Computed values

Task: estimate the PET-OMAD-S (machine-learned potential) result for the point defect Y<sub>Nb</sub> in Nb<sub>2</sub>AlC MAX phase [P6<sub>3</sub>/mmc, hexagonal] (1 in 16).
Answer: substitutional energy 0.76 eV